At the DFT-PBEsol level, Y4Ir3Au in No. 123 (uniaxial ε_[100] = +3%, ε⊥ = 0) shows a total energy per atom referenced to zero strain of 7.898 meV per atom and a stress along the uniaxial loading direction (positive for tension) of 4.042 GPa.